Calculated properties

At the r2SCAN+rVV10 level, non-polar orthorhombic (Pbcn) HfO2 with Sc on 6.25% of the cation sites, compensating vacancies on 1.56% of the O sites and uncompensated vacancies on 1.56% of the O sites (fully relaxed, single Hf30Sc2O62 SQS) (remark: not checked against measurements) shows an energy relative to the polar o-phase (Pca2_1) of 90.6 meV per formula unit. According to r2SCAN+rVV10, silicon-doped tetragonal-phase Hf0.5Zr0.5O2 (P42/nmc), doping level 6.25% of cation sites (fully relaxed, single Hf15Zr15Si2O64 SQS) (remark: this method missed its lab check; the tetragonal cell is distorted, and is tetragonal only on average) has an energy relative to the polar o-phase (Pca2_1) of -24.9 meV per formula unit. At the DFT-r2SCAN level, Ce-substituted Pbca HfO2 (antipolar orthorhombic), Ce/(all cations) = 37.5% (fully relaxed, single Hf20Ce12O64 SQS) (remark: not checked against measurements; the polar phase is strongly distorted) shows an energy relative to the polar o-phase (Pca2_1) of 3.3 meV per formula unit. According to r2SCAN+rVV10, Ce-doped t-HfO2 (P42/nmc, 12.5% cation substitution, dopants clustered on adjacent sites) (supercell of Hf28Ce4O64, σij = 0 for all components) (remark: this method missed its lab check; the tetragonal cell is distorted, and is tetragonal only on average) has an energy relative to the polar o-phase (Pca2_1) of 51.0 meV per formula unit. At the DFT (LDA) level, t-phase (P42/nmc) ZrO2 with Gd and Sc dopants on 3.12% and 3.12% of the cation sites and compensating vacancies on 1.56% of the O sublattice (fully relaxed, single Zr30GdScO63 SQS) (remark: the same calculation in r2SCAN+rVV10 missed its lab check) shows an energy relative to the polar o-phase (Pca2_1) of -18.8 meV per formula unit. At the HSE06 on r2SCAN+rVV10 geometries level, (Y, Si)-codoped HfO2 in the antipolar Pbca structure (12.5% and 6.25% cation substitution, respectively, with compensating vacancies at 3.12% of O sites) (fully relaxed, single Hf26Y4Si2O62 SQS) (remark: not checked against measurements; the polar phase is strongly distorted) shows an energy relative to the polar o-phase (Pca2_1) of 8.7 meV per formula unit. At the r2SCAN+rVV10 level, antipolar Pbca ZrO2 with a cation-site Ge fraction of 6.25% and an uncompensated O-site vacancy fraction of 3.12% (fully relaxed, single Zr30Ge2O62 SQS) (remark: not checked against measurements) shows an energy relative to the polar o-phase (Pca2_1) of -5.0 meV per formula unit. At the DFT-r2SCAN level, monoclinic (P21/c) ZrO2 where Gd occupies 6.25% of the cation sites and F occupies 3.12% of the anion sites (fully relaxed, single Zr30Gd2O62F2 SQS) (remark: not checked against measurements) shows an energy relative to the polar o-phase (Pca2_1) of -39.0 meV per formula unit. According to HSE06 on r2SCAN+rVV10 geometries, monoclinic (P21/c) Hf0.5Zr0.5O2 where Ta occupies 3.12% of the cation sites and N occupies 1.56% of the anion sites (fully relaxed, single Zr16Hf15TaO63N SQS) (remark: not checked against measurements) has an energy relative to the polar o-phase (Pca2_1) of -69.2 meV per formula unit. According to DFT-PBEsol, tetragonal (P42/nmc) HfO2 with Gd on 12.5% of the cation sites and compensating vacancies on 3.12% of the O sites (stress-free, one quasi-random Hf28Gd4O62 cell) (remark: the same calculation in r2SCAN+rVV10 missed its lab check; the tetragonal cell is distorted, and is tetragonal only on average) has an energy relative to the polar o-phase (Pca2_1) of -13.4 meV per formula unit. At the DFT-PBEsol level, P21/c-phase Hf0.5Zr0.5O2 with 6.25% of cation sites La, 6.25% of cation sites Sc and 3.12% of O sites vacant to compensate charge (fully relaxed, single Hf14Zr14La2Sc2O62 SQS) (remark: not checked against measurements; the polar phase is strongly distorted) shows an energy relative to the polar o-phase (Pca2_1) of -28.4 meV per formula unit. According to DFT-PBEsol, the P21/c monoclinic phase of HfO2 with Mg dopants at 6.25% of cation sites and charge-neutralizing O vacancies at 3.12% of sites (fully relaxed, single Hf30Mg2O62 SQS) (remark: not checked against measurements) has an energy relative to the polar o-phase (Pca2_1) of -60.7 meV per formula unit.